DFT results

| Crystal | Space group | Case | Theory | Remark | Result |
|---|---|---|---|---|---|
| hexagonal RbTlSc2Se4 | P-6m2 | - | r2SCAN | - | calculated band gap 1.47 eV |
| orthorhombic MgCrMn2B4 | Pmmm | - | HISS | - | volume 8.8 Å³ per atom |
| orthorhombic Pb2ZrSnO6 | Pmm2 | +1% biaxial strain in the (001) plane | PBEsol | - | mean electron effective mass 0.35 electron masses |
| orthorhombic In4GaP4Sb | Imm2 | - | r2SCAN | doubtful | hole mass (harmonic mean over directions) 0.136 m_e |
| triclinic InGa4AsPSb3 | P1 | - | SOGGA11-X | - | calculated band gap 2.22 eV |
| rhombohedral Pb2ZnSnS4 | R-3m | - | PET-OMAD-S (machine-learned potential) | - | bulk modulus 62 GPa |
| trigonal ZnSiSe | P3m1 | - | r2SCAN+SOC | - | formation energy 0.11 eV per atom |
| orthorhombic PtCo2PdNi4 | Pmmm | -1% uniaxial strain along [100] | PBEsol+SOC | - | net magnetic moment 0.87 μB per atom |
| triclinic Mo2O2ICl7 | P1 | - | LDA | - | mean electron effective mass 1.36 electron masses |
| monoclinic Na5NpO6 | C2/m | +1.5% biaxial strain in the (100) plane | HSE06 | - | calculated band gap 3.28 eV |
| tetragonal RbCdCl2Br | P4/mmm | - | r2SCAN | - | bulk modulus 34 GPa |
| MgAgCd2Te4 | Ama2 | on the lattice of MgAgZn2Te4 | PET-MAD-S 1.6 (machine-learned potential) | - | bulk modulus 61 GPa |
| MnFeCo6 | Pmmm | - | HSE06 | - | calculated band gap 0.00 eV |
| tetragonal MgY2Ni4Sn3 | P-4m2 | - | r2SCAN+rVV10 | doubtful: it includes the strain energy of another functional's geometry | formation energy -0.49 eV per atom |
| InAl2Ga2Sb5 | P1 | - | r2SCAN | - | hole mass (harmonic mean over directions) 0.127 m_e; energy relative to the Imm2 order -0.695 meV/atom |
| monoclinic Co2Ag2Rh3 | Cm | - | HSE06 | doubtful: the cell isn't fully relaxed | net magnetic moment 1.06 μB per atom |
| monoclinic Ca2LuWO6 | C2/m | - | PBEsol | - | volume 12.7 Å³ per atom |
| stibnite Sb2S3 | Pnma | -0.75% biaxial strain in the (100) plane | MACE-MPA-0+D3(BJ) (machine-learned potential) | - | energy relative to the unstrained cell 0.687 meV/atom; mean in-plane stress, positive in tension -0.625 GPa |
| tetragonal Nb2Co2SiGe | P-4m2 | - | MACE-MPA-0 (machine-learned potential) | - | bulk modulus 197 GPa |
| monoclinic CrMo2Mn6Si3 | C2/m | - | rMS-RPBEl | - | density of states within about 0.4 eV of the Fermi level 0.608 states/eV per atom |
| NiCo4Ge2 | R-3m | - | r2SCAN | - | net magnetic moment 0.39 μB per atom |
| tetragonal Zn4O3Se | I-42m | - | WC | doubtful: it includes the strain energy of another functional's geometry | formation energy -1.17 eV per atom |
| ZrCrSb | Pnma | +1.6% uniaxial strain along [010] | PBEsol+SOC | - | largest spin moment on one atom 2.808 μB; largest orbital moment on one atom, in size 0.003 μB |
| TiWO4 | C2/m | - | r2SCAN | - | mean distance from the W site to its first shell of neighbours 1.893 Å |